First-principles data

At the non-SCC DFTB (tight binding) level, SiO2 (P6422) (-0.8% biaxial strain in the (0001) plane) shows an energy relative to the unstrained cell of 0.714 meV/atom and a mean in-plane stress, positive in tension of -1.099 GPa. According to DFT-PBEsol, a sheet of In3GaSe4 (+1% biaxial strain in its plane) has an energy relative to the unstrained cell of 1.406 meV/atom and a mean in-plane stress, positive in tension of 0.712 N/m.